Calculations on a Ga-vacancy complex (VMo–GaMo) in body-centered cubic Mo (in the lowest-energy configuration along its migration path) with r²SCAN (remark: the same calculation in PBEsol missed its lab check) yield a relaxation volume of -6.8 Å³.
Calculations on dissociative electron capture by gaseous AlCl(PH3) to give Al(PH3) + Cl⁻ with B2GP-PLYP-D3(BJ)//ωB97X-D3(BJ) (remark: not checked against measurements) yield a thermochemical threshold energy at 0 K of 1.46 eV.
Calculations on P-doped 3C-SiC (F-43m, 7.6×10²⁰ cm⁻³, 1.56% of C sites substituted) (periodic neutral impurities, r2SCAN lattice of the undoped host, spin-orbit coupling neglected) with HSE06 on r2SCAN geometries (remark: not checked against measurements) yield a dopant scattering potential for electrons (rms matrix element times cell volume, between states 1.44 Å⁻¹ apart and 0.00 eV from the band edge) of 81 eV Å³.
Calculations on the Cl_O defect in melt-quenched amorphous InGaZnO4 (quench rate: 3 K/ps) (charge +1, as a chloride ion, with Cl bonded to In at 2.47 Å, Zn at 2.49 Å) with r²SCAN (remark: a learned potential made the glass) yield a highest harmonic wavenumber of the defect's atoms, with the host held of 286 cm-1 and a Bader charge of that Cl of -0.65 e.